| formula | space group | functional | polycrystalline P-wave velocity [km/s] | transverse sound velocity vt of the polycrystalline aggregate [km/s] | θD from elastic constants [K] | measured |
|---|---|---|---|---|---|---|
| cubic perovskite yttrium orthoaluminate | Pm-3m | PBEsol+D3(BJ)-ATM | 8.757 | 5.258 | 809.8 | YAlO3 (perovskite structure, Pnma): longitudinal speed of sound 8.12 km/s (polycrystal), transverse speed of sound 4.57 km/s (polycrystal) |